compound; symmetry; system; functional; result
SrRuSi2; P21/m; (100) surface, 9.0 Å film; mBEEF; density of states within about 0.2 eV of the Fermi level 0.378 states/eV per atom
GeRh₂; Pnma; -; HISS; calculated band gap 0.00 eV
davemaoite (CaO₃Si); Pm3̄m; -; hybrid DFT (HSE06); "calculated widest gap near the Fermi level 5.758 eV; calculated gap between filled and empty levels 5.758 eV"
(100)-oriented InSY₃ surface; Cmcm; 3.9-Å-thick slab; hybrid DFT (HSE06); work function 2.87 eV